DFT results

r2SCAN ΔSCF on r2SCAN+rVV10 geometries predicts that a Co atom (in CoHO2; bonded to O, and to 2 O of the surface) of the adsorbed product of the step O-Co(C5H5)* + H2O2 → O-Co(OOH)* + CpH (earlier: CoCp2 binds at O-H and loses Cp as CpH) on α-cristobalite SiO2 (101) with silanol number αOH = 4.9 nm⁻² (single silanols) (coverage = 0.61/nm2) (remark: not checked against measurements; the product may have lower forms; less sure, as electrons probably drifted into a level that the hole pulls down; about the mean of a spin-split line; functionals disagree widely; less sure for a transition metal in a compound) has a shift in Co 2p3/2 binding energy relative to 7-fold C-coordinated Co in gaseous dicarbonyl(cyclopentadienyl)cobalt of 0.55 eV and a final-state (screening) part of the Co 2p3/2 shift (relative to Co bonded to 7 C in gaseous CoCp(CO)2) of 0.28 eV.